First-principles data

* α-In₂Se₃-type Al₂SSe₂ monolayer ordered Se-Al-S-Al-Se upward, in a form with sixfold metals and the middle anion off-centre, on its own relaxed lattice: r2SCAN (remark: not checked against measurements) energy relative to the polar form 208.66 meV per 5-atom cell
* α-In₂Se₃-type In₂S₂Se monolayer ordered S-In-Se-In-S upward, search in a 1×1 supercell, lowest structure kept, polar-phase lattice, SG C2: r²SCAN+rVV10 (remark: not checked against measurements; only roughly relaxed, and may have returned to the polar or another known form) energy relative to the polar form -71.00 meV per 5-atom cell, magnitude of the electrostatic potential step across it 0.00 V, geometric thickness (between the outermost planes of atomic centers) 6.17 Å
* 2D α-In₂Se₃-like AlGaSSe₂ with the bottom-to-top atomic sequence Se-Al-S-Ga-Se, ref. polar phase with the 4-coordinated metal on the bottom, AbCaB stacking with both metals 6-coordinated and the central anion centred, polar-phase lattice constant: HSE06 on r²SCAN+rVV10 geometries (remark: not checked against measurements; the polar form has no barrier to reversal) energy relative to the polar form 419.97 meV per 5-atom cell
* 2D α-In₂Se₃-like AlInSe₂Te with the bottom-to-top atomic sequence Se-Al-Te-In-Se, switched polar state on its own relaxed lattice, vs. the polar state with its 4-fold metal below: r2SCAN (remark: not checked against measurements) energy relative to the polar form -30.00 meV per 5-atom cell